Simulation summary

formula	case	method	remark	result
a-InGaZnO4 at a low density of 5.53 g/cm³	O atom (of a hydroxyl; neighbours Ga at 2.09 Å (which has 5 O), In at 2.32 Å (5 O), In at 2.49 Å (6 O); H at 0.982 Å; 0.98 Å from the defect) at interstitial H (charge -1; as a hydroxyl; nearest metals Ga at 2.6 Å, Ga at 2.7 Å, Zn at 2.8 Å, In at 2.9 Å and In at 3.0 Å)	r2SCAN	such values missed their lab check; a learned potential made the glass; metals trap two of the electrons, and in HSE06 such forms are almost never as stable as charge +1; includes a lasting rearrangement of the glass	NQCC C_Q for ¹⁷O -5.23 MHz; ηQ 0.14
amorphous In-Ga oxide (In:Ga = 2:1)	O atom (bonded to 4 In; 3.23 Å from the defect) at interstitial H (charge -1; as a hydroxyl; nearest metals In at 2.5 Å, Ga at 2.5 Å, In at 2.6 Å, In at 2.6 Å and In at 2.9 Å)	LAK on r2SCAN geometries	such values missed their lab check; a learned potential made the glass; it may ionize in a larger cell; metals trap two of the electrons, and in HSE06 such forms are almost never as stable as charge +1; includes a lasting rearrangement of the glass	NQCC C_Q for ¹⁷O 3.57 MHz
a-GaZnO (Ga:Zn = 1:2)	O atom (bonded to 4 Zn; 3.93 Å from the defect) at an O vacancy holding two H (charge +2; as one H on metal and a hydroxyl; the missing O was bonded to 2 Ga and 1 Zn; nearest metals Ga at 1.8 Å, Ga at 1.9 Å, Zn at 2.3 Å, Zn at 2.7 Å and Zn at 3.6 Å)	LAK on r2SCAN geometries	such values missed their lab check; a learned potential made the glass	NQCC C_Q for ¹⁷O -1.58 MHz
amorphous In-Ga-Zn oxide (In:Ga:Zn = 2:1:1)	O atom (bonded to 3 In and 1 Zn; 2.79 Å from the defect) at interstitial H (charge -1; as H on metal; nearest metals In at 1.8 Å, Zn at 1.9 Å, Zn at 1.9 Å, Zn at 2.3 Å and Ga at 3.2 Å)	LAK on r2SCAN geometries	such values missed their lab check; a learned potential made the glass; usually not the lowest form at this charge	NQCC C_Q for ¹⁷O 3.49 MHz